Computed values

Formula  Space group  Case  Theory  Remark  Result
TiCoGe  P-62m, #189  -  DFT (PBEsol)  -  average volume per atom 13.3 A^3/atom
Al2TaNbO8  Cm  -  r2SCAN meta-GGA  -  theoretical energy gap 3.54 eV
InGaAl2P4  Pm, #6  -  DFT (PBEsol)  -  enthalpy of formation -0.42 eV atom⁻¹
YInSi2O7  C2  -  DFT-LDA  -  average volume per atom 12.1 A^3/atom
MoSSe  P63mc, #186  2D sheet, 1 layer  PBE+D3(BJ)  -  theoretical min. direct gap 1.660 eV
Zn3SSe2  Cmc21, #36  (1 0 0) surface plane, 17.6 Å film  DFT (PBEsol)  -  γ_surf 0.38 J/m²
FeSi-type RuSi  P213, #198  neutral antisite silicon on the ruthenium sublattice (Si_Ru), 32-atom cell  vdW-DF-C09  doubtful  net magnetic moment of the simulation cell (spin only) 0.107 μB; maximum site-projected spin moment 0.010 μB
NaCl-type RbBr  -  (1 1 0) surface plane, 9.7 Å film  DFT (PBEsol)  -  IP 5.52 eV
RbO  Immm  -  RPBE  -  theoretical energy gap 1.84 eV
MgCdHgZnTe4  I-4  neutral Cd-on-Mg antisite, 32-atom cell, from the pure elements  PET-OMAD-S (machine-learned potential)  -  defect formation energy 0.85 eV
SmAgCu4  F-43m, #216  -  optB88-vdW+U  not the ground state  maximum site-projected spin moment 5.360 μB
HfZr2S2Se2Te2  C2  Ti substituting for Zr (site 1 of 2), 1 in 6  PET-OMAD-S (machine-learned potential)  doubtful: it includes the strain energy of another functional's geometry  substitution energy 0.74 eV